DFT results

α-quartz SiO2(10-10) with 7.6 vicinal silanols per nm², etch step (*O)Si(OH)3 + H2O(g) + H2O(g) → *OH + H2O(g) + Si(OH)4(g) (H2O breaking the last Si-O back bond, with a second H2O as the proton's relay; once the site has reacted with 2 H2O), 1.31 nm² cell
functional: r2SCAN+rVV10
zero-point energy correction to the co-adsorption energy of the two reactant molecules: 0.23 eV

single Cu adatom at a close-packed step on the Au(100) surface
functional: RPBE
remark: the same calculation in r2SCAN+rVV10 missed its lab check on metal adatoms
adatom adsorption energy at the lower step edge, referenced to the isolated atom (negative if bound): -2.706 eV